| Crystal | Space group | Case | Functional | Remark | Result |
|---|---|---|---|---|---|
| beta-NbNO(001) | - | d_slab = 7.6 Å | DFT-LDA | - | electron affinity 5.6 eV |
| Hf2TiN3(001) | Immm, orthorhombic | d_slab = 4.7 Å | GGA-PBEsol | - | mean distance to the nearest neighbour 2.142 Å; distance between the film's outermost nuclei 2.946 Å; shortest distance between two atoms 2.136 Å |
| MoSiC2 | P63mc, hexagonal | neutral vacant silicon site (VSi), relative to the pure elements, supercell of 32 atoms | GGA-PBE | doubtful: it includes the strain energy of another functional's geometry | defect formation energy 3.9 eV |
| TiV2MoO10 | P4mm, tetragonal | - | GGA-PBE | doubtful | static permittivity 23 |
| TaVC2 | R-3m, rhombohedral | - | GGA-PBEsol | - | lattice constant a 3.049 Å; lattice constant c 14.74 Å |
| Au2Cu | P-3m1, trigonal | - | GGA-PBEsol | doubtful | lattice constant a 2.846 Å |
| Pt2Pd2Se4Te3S | - | two-dimensional (2D) nanosheet | PET-OMAD-S (machine-learned potential) | - | energy of formation -0.2 eV/atom |
| Co4SiV | Pmc21 | - | GGA-PBEsol | - | density 8.291 g/cm³; mean distance to the nearest neighbour 2.329 Å; lattice constant a 3.660 Å; lattice constant b 7.137 Å; lattice constant c 4.827 Å; mean distance from V to its 10 nearest neighbours 2.412 Å |
| Bi2Sb2Se3Te3 | Pm, monoclinic | two-dimensional (2D) nanosheet, 1L nanosheet | PBE+D3(BJ) | doubtful | electron affinity 4.7 eV |
| Mg2ZnO3 | Immm | neutral Mg vacancy, 30-atom cell, from the pure elements | SevenNet-l3i5 (machine-learned potential) | - | defect formation energy 6.8 eV |
| Ni4AuCuSn2 | R-3m, rhombohedral | neutral antisite copper on the gold sublattice (CuAu), relative to the pure elements, supercell of 32 atoms | MACE-MPA-0 (machine-learned potential) | - | defect formation energy -0.1 eV |
| HfSe2 | P-3m1, trigonal | chlorine incorporated on the selenium sublattice (ClSe), 1-in-18 doping, with -0.75% equibiaxial strain parallel to (0001) | PET-OMAD-S+D3(BJ) (machine-learned potential) | - | substitution energy -0.8 eV |